DFT results

crystal & symmetry & functional & theoretical band gap [eV] \\
\hline
Cu$_{6}$AlGe & No. 25 & r2SCAN+D3(BJ) & 0.00 \\